Crystal, Space group, Case, Theory, Remark, Result
Sr3Cu2Sc2O5S2, "I4/mmm, no. 139", "(0 0 1) slab, top layer half a layer of Cu, then S", r2SCAN meta-GGA, -, surface energy 0.75 J/m²
GdZnSn2, "P4/nmm, no. 129", "(0 0 1) slab, top layer Gd, then Sn", r2SCAN meta-GGA, -, work function 2.84 eV
KZr(HPO4)(PO4), "P2/c, no. 13", "Cl incorporated on the O sublattice (Cl_O), site 4g at 0.25 0.29 0.21", HSE06 hybrid DFT, -, transition level above valence band (+1/-1) 4.51 eV; transition level below conduction band (+1/-1) 1.67 eV
CsErZnSe3, "Cmcm, no. 63", Cs on the Er site (Cs_Er), r²SCAN+rVV10 with HSE06 band edges, further charges may be stable, emission width at 300 K (electron capture at charge -1) 0.43 eV